[B3LYP-D4/C-PCM] TS for cleavage of the Cd-Te bond of the CdTe cluster model Cd(OH)(H₂O)₂-TeH by acid hydrolysis with aqueous H₃O⁺, 3 further explicit waters, etchant at 1 mol/L, hydrolysis; at this point: Cd-O forms and Cd-Te breaks: internuclear distance of the scissile Cd–Te bond to the leaving group = 3.608 Å, imag. freq. (abs. value) = 58 cm-1, cadmium–oxygen separation along the forming bond = 2.390 Å, angle of the bond being formed to the leaving-group bond = 67 deg
[B3LYP-D4/C-PCM] the fifth transition state in the aqueous oxidation of the Cd-Te bond of Cd(OH)(H2O)2-TeH (a cluster model of CdTe) by H2O2, 3 further explicit waters, etchant at 1 mol/L, multistep oxidation; at this point: H transfer: internuclear distance of the scissile Cd–Te bond to the leaving group = 2.868 Å, imag. freq. (abs. value) = 850 cm-1